DFT results

orthorhombic Pb3CdCl8 [C222] by r2SCAN shifted to the HSE06 gap + SOC → refractive index na at 589 nm 2.13, refractive index at 589 nm for light polarized along b 2.04, refractive index along the c axis at 589 nm 2.20
trigonal NaYSnCl6 [P-31c] by r2SCAN+rVV10 → formation enthalpy -2.1 eV/atom
orthorhombic CsCuBrCl [Cmcm] by r2SCAN+rVV10 → density-of-states mass of conduction electrons 0.35 m_e, Nc at 300 K 5.2e+18 cm^-3, energy separation to the next conduction band 1.34 eV, effective mass of holes 3.5 m_e, density-of-states mass md* for holes 5.2 m_e, effective density of states for holes at T = 300 K 3e+20 cm^-3
orthorhombic NiGe2P3 [Imm2] by r2SCAN meta-GGA → average volume per atom 18 Å^3/atom
monoclinic La5O4(SeO3)2Br3 [C2/m] by r2SCAN meta-GGA → average Bader charge of La 2.17 e, average Bader charge of Se 2.09 e, average Bader charge of Br -0.74 e, average Bader charge of O -1.28 e
tetragonal V2CrRu [P4/mmm] by r2SCAN meta-GGA → volume-normalized absorption cross section of a small nanosphere in water (400–700 nm) 6.7 μm²/μm³, volume-normalized absorption cross section of a small nanosphere in water (700–1350 nm) 3.6 μm²/μm³
Y3HfSb5 [P63/mcm] by r2SCAN+rVV10 → imaginary dielectric function ε2 (interband only) at 0.5 eV 24, imaginary dielectric function ε2 (interband only) at 0.75 eV 17, imaginary dielectric function ε2 (interband only) at 1 eV 19, imaginary dielectric function ε2 (interband only) at 1.25 eV 20, imaginary dielectric function ε2 (interband only) at 1.5 eV 22, imaginary dielectric function ε2 (interband only) at 2 eV 25
monoclinic AgSbSO2F6 [P21/c] by r2SCAN meta-GGA → elastic constant C44 9.5 GPa, elastic constant C55 4.5 GPa, elastic constant C66 -0.1 GPa, elastic constant C15 0.7 GPa, elastic constant C25 0.1 GPa, elastic constant C35 0.1 GPa
hexagonal rubidium manganese tribromide [P63cm] by r2SCAN+U+rVV10 → principal EFG component Vzz at the Rb site 1.53 ×10²¹ V/m², (Vxx − Vyy)/Vzz at the Rb site 0.29, Rb quadrupolar coupling magnitude 4.95 MHz, highest Rb NQR frequency 2.51 MHz
rhombohedral Li2TlBiCl6 [R-3] by HSE06 hybrid DFT → theoretical band gap 4.1 eV
orthorhombic FeCo4Pt3 [Immm] by r2SCAN meta-GGA → net magnetization 1.5 μ_B/atom
orthorhombic Nb4PdIn [Cmmm] by r2SCAN meta-GGA → NN Nb–Nb separation 2.80 Å, nearest-neighbour Pd–In distance 2.80 Å
monoclinic Sr3Zn2Bi4 [C2/m] by r2SCAN+rVV10 → formation enthalpy -0.7 eV/atom
Cu5Ge [Cmmm] by r2SCAN meta-GGA → imaginary dielectric function ε2 (interband only) at 3 eV 8.2, imaginary dielectric function ε2 (interband only) at 5 eV 7.2
orthorhombic Fe3NiPt4 [Pmma] by r2SCAN meta-GGA → nearest-neighbour Fe–Pt distance 2.60 Å, nearest-neighbour Ni–Pt distance 2.64 Å
Sr3Ga11 [Immm] by r2SCAN meta-GGA → volume-normalized absorption cross section of a small nanosphere in water (400–700 nm) 12 μm²/μm³, volume-normalized absorption cross section of a small nanosphere in water (700–1350 nm) 4.5 μm²/μm³